Ca$_{6}$Tl$_{2}$O (No. 225) by r2SCAN → formation energy -0.96 eV/atom
V$_{4}$FeZn (No. 123) by r2SCAN (remark: doubtful) → average DOS within approximately ±0.2 eV of the Fermi level 0.736 states/eV per atom, spin polarization around the Fermi energy -24.34 %, highest spin magnetic moment among all atomic sites 2.063 Bohr magnetons